According to r²SCAN+rVV10, a surface Al atom (bonded to 6 Ru and Al, and to F of the adsorbate; 0.1 Å above the adsorbate-free surface's top heavy atom) beside reacted WF6 (split into F4W (on Al and Ru) and 2 × F (on Al and Ru)) on bare RuAl(110) (coverage 1.00 per nm²) (remark: other products may be lower) has a minimum Al–Ru bond length of 2.54 Å, a longest Al–Ru bond length of 2.68 Å, an aluminum–aluminum bond length of 2.93 Å and a length of the Al-F bond to the adsorbed species of 1.96 Å.